Formula & Space group & System & Method & Remark & Highest phonon wavenumber at q = 0 (without LO–TO splitting) [cm⁻¹] \\
\hline
ordered HgS0.5Se0.5 & #156 & -2.25% biaxial strain in the (0001) plane & Stillinger-Weber (force field) & without LO-TO splitting & 345 \\
ordered Si0.5Ge0.25Sn0.25 & #156 & +2% biaxial strain in the (0001) plane, other dimensions held & GGA-PBE & without LO-TO splitting & 358 \\